We ran r2SCAN+U+rVV10 on NiMo2O7 [Pnna] (remark: the magnetic order is undecided) and found that its max. atomic moment is 1.69 μB, its μ_0M_s is 0.00 T and its E(lowest non-FM order) − E(FM) is 0.0 meV per magnetic atom.
When Pr2MgCrO6 [P-1] is calculated with HSE06 hybrid DFT (remark: 4f levels left out), the theoretical E_gap is 2.50 eV.
When the (100) surface plane of NdCoSi [I41md] is calculated with r2SCAN meta-GGA, the γ_surf is 1.43 J/m^2.
We ran r2SCAN+rVV10 on TaVSbTe6 [P-3] and found that its density is 7.03 g/cm³, its formation energy with respect to competing phases is 73 meV/atom, its cohesive energy is 3.75 eV per atom and its total DOS at the Fermi energy is 0.44 per eV per atom.
When Cs3K2Al3TiF18 [Cm] is calculated with r2SCAN meta-GGA, the density is 3.01 g/cm³, the formation energy with respect to competing phases is 49 meV/atom and the cohesive energy is 4.86 eV per atom.
We ran r2SCAN+U on CoTaO4 [I41md] and found that its enthalpy of formation is -2.30 eV per atom.
We ran r2SCAN+U on LuCu6O8 [Pm-3] and found that its B0 is 161 GPa.
We ran r2SCAN meta-GGA on Sr2Zn2SiN4 [I-42m] and found that its enthalpy of formation is -0.57 eV per atom.